Simulation summary

[DFT-r2SCAN] tetragonal InAg5Ba (space group I-4m2, #119): ε″ (interband, 3 eV) = 6.6, ε″ (interband, 5 eV) = 4.6